Calculated properties

CuInBr4 [I-4] by DFT-PBE → D_calc 3.76 g cm⁻³, E_compound − E_competing phases -12 meV atom⁻¹, cohesion energy 2.54 eV per atom
Rb₂CaF₄ [I4/mmm, No. 139] by DFT (r2SCAN) → volume 20 A^3/atom